Q: What does PBEsol give for polar orthorhombic (Pca21) ZrO2 with In on 6.25% of the cation sites and compensating vacancies on 1.56% of the O sites ((111) film at +2% biaxial strain, one quasi-random Zr30In2O63 cell) (remark: not checked against measurements)?
A: The mean static dielectric constant at fixed strain is 29.3, the static dielectric constant perpendicular to the film plane at constant strain is 27.7, the average high-frequency dielectric constant ε<sub>∞</sub> is 5.45, the long-axis (a) static dielectric constant, strain-clamped is 23.4, the low-frequency dielectric constant along [010], clamped cell is 31.3 and the static dielectric constant along the polar c axis at fixed strain is 33.3.

Q: What does ωB97M-V//ωB97X-D3(BJ) give for the gas-phase dissociative electron attachment e⁻ + HfCp(OH)2 → HfCp(OH)⁻ + OH (remark: not checked against measurements)?
A: The thermochemical threshold at 0 K is 5.25 eV.